Computed values

PhSH adsorbed on Si(100)-(2×1), with one Cl on each dimer atom, molecular adsorption, coverage 0.85 nm⁻²
functional: r2SCAN+rVV10
shortest nonbonded C···Cl distance between adsorbate C and surface Cl: 3.35 angstrom

hexafluoroacetylacetone (enol) adsorbed on Ge(100)-(2×1), with one Cl on each dimer atom, molecular adsorption, coverage 0.78 nm⁻²
functional: r2SCAN+rVV10
shortest nonbonded C···Cl distance between adsorbate C and surface Cl: 3.26 angstrom